First-principles data

At the r2SCAN level, Ag2TiF7 [C2/c, No. 15] shows a m_h* along a of 2.6 m₀ and a m_h* (∥ b) of 4.9 m₀.
At the r2SCAN+rVV10 level, KHIBr [Pm, No. 6] shows an effective mass of holes in the [101] direction of 0.33 m₀, a m_h* (∥ b) of 3.7 m₀ and an effective hole mass 21° away from the [10−1] direction of 9.5 m₀.
According to r2SCAN+rVV10, InSnS3 [P-31m, No. 162] has a m_h* (ab plane) of 3.1 m₀ and a hole mass parallel to the c-axis of 0.73 m₀.
At the r2SCAN+rVV10 level, YBiOSe2 [P4/nmm] shows a m_h* (ab plane) of 0.13 m₀ and a hole mass parallel to the c-axis of 23 m₀.
According to r2SCAN+rVV10, C5H6ClN3 [P21/c, No. 14] has a m* of holes at 13° from the a-axis of 19 m₀ and a m_h* (∥ b) of 34 m₀.
According to r2SCAN+U, RaEuCuFeO5 [P4mm, No. 99] has a m_h* (ab plane) of 0.40 m₀.
According to r2SCAN+rVV10, C10H15ClN4O2S [P-1] has an effective hole mass 10° away from the [1−10] direction of 17 m₀.
According to r2SCAN+rVV10, Y2S3 [C2/m, No. 12] has an effective mass of holes along c* of 0.53 m₀, a m_h* along a of 1.8 m₀ and a m_h* (∥ b) of 2.1 m₀.
At the r2SCAN+U level, AgMnF6 [P-1, No. 2] shows an effective hole mass at 14 degrees from the direction perpendicular to the a–c plane of 7.4 m₀, a m* of holes at 8° from the a-axis of 10 m₀ and an effective hole mass along a direction tilted 13° from the c axis of 46 m₀.
According to r2SCAN+rVV10, Rb3Ac2BiS6 [C2/m, No. 12] has a m* of holes at 2° from the a-axis of 2.4 m₀, a m_h* (∥ b) of 2.6 m₀ and a hole effective mass at 2° from the c* axis of 30 m₀.
According to r2SCAN+U, Mn3OF6 [P1] has an effective hole mass 28° away from the [101] direction of 5.1 m₀, an effective hole mass 24° away from the [10−1] direction of 13 m₀ and an effective hole mass at 15 degrees from the direction perpendicular to the a–c plane of 16 m₀.
According to r2SCAN, ErBi2O4Cl [P4/mmm] has a m_h* (ab plane) of 0.96 m₀ and a hole mass parallel to the c-axis of 1.3 m₀.
At the r2SCAN level, TlErCr2O8 [P-3m1, No. 164] shows a m_h* (ab plane) of 3.3 m₀ and a hole mass parallel to the c-axis of 3.7 m₀.
At the r2SCAN level, CaEu2(BO3)2 [C2/m, No. 12] shows a m_h* along a of 7.3 m₀ and a m_h* (∥ b) of 16 m₀.
According to r2SCAN, Ca2LaCu2GaO7 [P1, No. 1] has a m_h* (∥ b) of 0.30 m₀ and a m_h* along a of 0.54 m₀.
At the r2SCAN level, Ag2AlF5 [Cmcm, No. 63] shows a hole mass parallel to the c-axis of 7.0 m₀ and a m_h* along a of 34 m₀.